Calculated properties

When the aqueous cleavage of the Si-Si bond of SiF3-SiH2SiH3 (a cluster model of silicon) by F⁻ (3 further explicit waters, etchant at 1 mol/L, an alternative to the lowest path found, associative path) is calculated with r²SCAN-D4/SMD//B3LYP-D4 (remark: this method missed its lab check; rough, as a constrained structure stands in for a saddle), the ΔG‡ at 25 °C (maximum rise in G from the reactants or any prior minimum) is 66.1 kJ/mol.
When thermal ALD of Ti5Si3 on Si/Ti-terminated Ti5Si3(0001) from Ti(CH3)2Cp2, then SiH4, then H2 (doses: 10 Pa for 2 s then 100 Pa for 10 s then 100 Pa for 10 s, with 5 s purges) is calculated with a mean-field microkinetic model on rev-vdW-DF2 (worse than guessing on published processes) (remark: this model missed its lab check; the model has no sink for the precursor's carbon, so any that stays limits growth; saturation is unsure, as dense layers rebuild the surface; no growth of Ti5Si3, with solid TiC favoured; that may be false, as this functional puts deposition too far uphill), the net Si loading per cycle at T = 100 °C is 0.00 atoms/nm² and the net Ti loading per cycle at T = 100 °C is 0.00 atoms/nm².
When an interstitial Zn atom in zinc blende AlP [F4̄3m] (charge +2, no free-carrier scattering, 1e20 defects/cm³) is calculated with HSE06 (partly with r²SCAN force constants) + T-matrix and Boltzmann transport (remark: the same calculation in r2SCAN missed its lab check on dopants that give free carriers; the defect's scattering is probably a little low), the average phonon-defect scattering rate at 1 THz due to force-constant changes only is 0.014 ns⁻¹, the average phonon-defect scattering rate at 1.5 THz due to force-constant changes only is 0.10 ns⁻¹, the average phonon-defect scattering rate at 2 THz due to force-constant changes only is 0.52 ns⁻¹, the average phonon-defect scattering rate at 3 THz due to force-constant changes only is 11 ns⁻¹, the average phonon-defect scattering rate at 4 THz due to force-constant changes only is 61 ns⁻¹ and the average phonon-defect scattering rate at 6 THz due to force-constant changes only is 96 ns⁻¹.
We ran r²SCAN+rVV10 on the band of the bend of NH bonded to two Si (mixed with the rock of NH2 bonded to Si; the lower in wavenumber of 2 such; one mode per cell) at the reacting site before the step N-MoF5* + N2H4 → N-MoF4(NHNH2)* + HF (earlier: MoF6 binds at N-H and loses F as HF; one surface proton had also moved) on β-Si₃N₄(0001) functionalized with NH₂ at 6.0/nm² and NH at 6.0/nm² (1.5 nm² cell) (remark: not checked against measurements) and found that its infrared intensity per cell for polarization perpendicular to the surface is 0.2 km/mol.
When Si-N bond breaking by H2O in the water-solvated SiF₃-NHBH₂ cluster model of SiBN (3 further explicit waters, in pure water, associative path) is calculated with r²SCAN-D4/SMD//B3LYP-D4 (remark: this method missed its lab check; the change with temperature is unreliable; ωB97M-V's Si-N barriers are far below those from measured etch rates), the log10 of the Eyring rate constant per bond (s⁻¹) in pure water at 80 °C is 5.8 and the log10 of the Eyring rate constant per bond (s⁻¹) in pure water at 160 °C is 5.6.
When an O atom (bonded to 3 In and 1 Zn; 2.88 Å from the defect) at interstitial H (charge +1; as a hydroxyl; nearest metals In at 2.6 Å, Zn at 2.6 Å, In at 2.6 Å, In at 2.7 Å and In at 3.2 Å) in amorphous In-Zn-O with In:Zn = 1:1 is calculated with r2SCAN (remark: such values missed their lab check; a learned potential made the glass), the nuclear quadrupole coupling constant C_Q of ¹⁷O is -2.75 MHz and the EFG asymmetry parameter η is 0.11.
We ran r²SCAN+rVV10 on a surface In atom (bonded to 5 O; 1.5 Å below the adsorbate-free surface's top heavy atom) beside the adsorbed product of the step O-H* + GaMe3 → O-GaMe2* + CH4 on bixbyite (Ia-3) In₂O₃ with a hydroxylated (111) face carrying bridging OH at an areal density of 3.4 nm⁻² (coverage 0.56 per nm²) (remark: the product may have lower forms) and found that its d_min(In–O) is 2.09 angstrom and its longest In–O bond is 2.27 angstrom.
When the reaction Ti(CH3)(NH2)Cp2* → Ti(NH2)Cp2* + CH3* on N/Ti-terminated TiN(100) is calculated with harmonic transition-state theory on optB88-vdW//rev-vdW-DF2 (remark: the same calculation in rev-vdW-DF2 missed its lab check on barriers; only an estimate, as no saddle converged), the log10(kf/s⁻¹) at 200 °C is 8.9, the log10(kf/s⁻¹) at 300 °C is 9.6, the log10(kf/s⁻¹) at 400 °C is 10.1 and the log10 of the reverse rate coefficient in s⁻¹ per surface site at 300 °C, for unit coverages of the reacting species is 3.0.
We ran HSE06 ΔSCF on r²SCAN geometries on an O atom (neighbours Ga at 1.94 Å (which has 5 O), In at 2.20 Å (6 O), In at 2.22 Å (5 O), In at 2.46 Å (5 O); 1.55 Å from the defect) at an O vacancy (charge 0; the missing O was bonded to 2 In and 1 Ga; nearest metals Ga at 1.6 Å, In at 1.7 Å, In at 2.7 Å, In at 2.9 Å and Ga at 3.4 Å) in amorphous In-Ga oxide (In:Ga = 1:2) (remark: not checked against measurements; a learned potential made the glass) and found that its oxygen 1s core-level binding energy minus its mean value in the film without defects is -0.49 eV.
We ran r²SCAN+rVV10 with HSE06 band edges on Gd at the Pb position in clausthalite (PbSe) (with the pure elements as reservoirs) (remark: the guest's 4f shell is frozen; not checked against measurements) and found that its formation energy (EF = Eg/2) is -3.76 eV and its ground-state defect charge for EF − EV = Eg/2 is 1 e.
When vtms adsorbed on Al/Cu-terminated θ-CuAl2(101) (vtms: vinyltrimethylsilane, SiC5H12) is calculated with r²SCAN+rVV10//rev-vdW-DF2 (remark: the same calculation in rev-vdW-DF2 missed its lab check on binding energies), the harmonic-oscillator adsorption free energy at 10 Pa, 200 °C is 0.33 eV, the harmonic-oscillator adsorption free energy at 10 Pa, 300 °C is 0.61 eV and the harmonic-oscillator adsorption free energy at 10 Pa, 400 °C is 0.89 eV.
We ran B3LYP-D4/C-PCM on the first transition state in the aqueous cleavage of the Si-H bond of Si(OSiH3)(SiH3)2-H (a cluster model of silicon's native oxide) by water (helped by H3PO4) (3 further explicit waters, etchant at 1 mol/L, associative path; at this point: Si-O forms) and found that its internuclear distance of the scissile Si–H bond to the leaving group is 1.521 angstrom, its modulus of the imaginary frequency ωi is 86 1/cm, its d(Si–O) of the forming bond is 1.922 angstrom and its angle of the bond being formed to the leaving-group bond is 82 deg.